Computed values

r2SCAN run on Ga₁₆Ir₁₅ (R3̄m), point defect V_{Ir}[0], Ir-rich finished: defect formation energy = -0.26 eV
r2SCAN run on yttrium pyrogermanate (C2/m), point defect V_{O}[0], O-rich finished: defect formation energy = 3.67 eV
r²SCAN+D4 run on BiLaLi₂Te (R3̄m), point defect V_{Te}[0], Te-rich finished: defect formation energy = 3.71 eV
HSE06 run on AgCa₄LiAs₂Se₂ (Pmmn), point defect V_{Se}[0], Se-rich finished: defect formation energy = 4.76 eV